Formula; Space group; System; Functional; Remark; Result; experiment
InMg; Amm2, orthorhombic; -; PBEsol; -; density of electronic states g(E) within roughly 0.4 eV on either side of the Fermi level 0.436 states/eV per atom; -
Mo4SSe7; P3m1, trigonal; neutral Vac_Mo defect (site 1 of 4), 36-atom cell; LDA; doubtful; M_tot per cell 0.000 Bohr magnetons; -
CrCoCu; Imm2; -; MACE-MPA-0 (machine-learned potential); doubtful: it relaxed to a cell whose proportions differ from the given one's by over 8%; cell volume per atom 11.4 Å3/atom; -
In; P63/mmc; (10-10) surface, 11.6 Å film; PBE+D3; -; work function Φ 3.73 eV; In (I4/mmm): work function 4.02 eV
SnGe; Pmma; -; AM05; -; density of electronic states g(E) within roughly 0.4 eV on either side of the Fermi level 0.116 states/eV per atom; -
Si2CGe(11-20); P3m1, trigonal; 8.5 Å film; PBE; doubtful; density of electronic states g(E) within roughly 0.2 eV on either side of the Fermi level 0.166 states/eV per atom; -
layered MoLiO2(11-20); R-3m, rhombohedral; 4.1 Å film; revPBE; -; density of electronic states g(E) within roughly 0.2 eV on either side of the Fermi level 0.490 states/eV per atom; -
NbW4; I4/mmm; (110) surface, 4.5 Å film; r2SCAN; -; work function Φ 4.57 eV; -